Computed values

Q: What does DD-PBE0 on HSE06 geometries give for a Cr_Si center in β-CSi (3C, charge +1, S = 1/2, approx. D_2d symmetry)?
A: The combined contribution of all carbon atoms to the net spin magnetisation is -0.24 electrons, the combined contribution of all chromium atoms to the net spin magnetisation is 1.18 electrons and the combined contribution of all silicon atoms to the net spin magnetisation is 0.06 electrons.

Q: What does DFT-HSE06 give for C_Si–Mg_Si in β-N4Si3 in P63/m, hexagonal (q = -1, S = 1/2, approximately C1 symmetry)?
A: The combined contribution of all carbon atoms to the net spin magnetisation is 0.00 electrons, the combined contribution of all magnesium atoms to the net spin magnetisation is 0.00 electrons, the combined contribution of all nitrogen atoms to the net spin magnetisation is 0.98 electrons and the combined contribution of all silicon atoms to the net spin magnetisation is 0.02 electrons.

Task: estimate the DFT-HSE06 result for N_C–S_C in C in Fd-3m, cubic (charge state 0, total spin 1/2, point group approx. Cs) (remark: this charge is never the stable one).
Answer: combined contribution of all carbon atoms to the net spin magnetisation 0.71 electrons, combined contribution of all nitrogen atoms to the net spin magnetisation 0.02 electrons and combined contribution of all sulfur atoms to the net spin magnetisation 0.27 electrons

Q: What does PBEsol on HSE06 geometries give for C_O–Sn_Hf in monoclinic HfO2 in P21/c, monoclinic (-1 charge state, spin-1/2, at the O site with 4 Hf neighbors at an average distance of 2.20 Å, near-C1 symmetry) (remark: this charge is never the stable one)?
A: The combined contribution of all carbon atoms to the net spin magnetisation is 0.67 electrons, the combined contribution of all hafnium atoms to the net spin magnetisation is 0.11 electrons, the combined contribution of all oxygen atoms to the net spin magnetisation is 0.22 electrons and the combined contribution of all tin atoms to the net spin magnetisation is -0.01 electrons.

Q: What does PBEsol on HSE06 geometries give for C_Si–Te_Si in diamond cubic Si (defect charge +1, electron spin 1/2, point symmetry close to C_3v) (remark: sensitive to the k-mesh)?
A: The combined contribution of all carbon atoms to the net spin magnetisation is 0.25 electrons, the combined contribution of all silicon atoms to the net spin magnetisation is 0.72 electrons and the combined contribution of all tellurium atoms to the net spin magnetisation is 0.02 electrons.

Q: What does DD-PBE0 on HSE06 geometries give for C_O–Mg_Zr in monoclinic O2Zr (-1 charge state, spin-1/2, at the O site with 3 Zr neighbors at an average distance of 2.09 Å, near-C1 symmetry) (remark: this charge is never the stable one)?
A: The combined contribution of all carbon atoms to the net spin magnetisation is 0.59 electrons, the combined contribution of all magnesium atoms to the net spin magnetisation is 0.00 electrons, the combined contribution of all oxygen atoms to the net spin magnetisation is 0.23 electrons and the combined contribution of all zirconium atoms to the net spin magnetisation is 0.17 electrons.